When EuS (Fm-3m) is measured, the Curie-Weiss temperature is 18.7 K. Calculations on rock salt EuS (#225) with DFT-r2SCAN yield a coupling of the nearest spins in r2SCAN (positive if ferromagnetic) of 3.74 meV, a sum of one spin's couplings in r2SCAN of 51.3 meV and a Curie-Weiss temperature in r2SCAN of 255 K.